{"formula": "trigonal AlIn2F9", "sg": "No. 150", "xc": "TASK", "computed direct–fundamental bandgap difference (TASK) [eV]": 0.13}